Crystal; Space group; Functional; Average volume per atom [Å³ per atom]
Cs2ScO6Cl; Fm-3m; HSE06 hybrid DFT; 13.1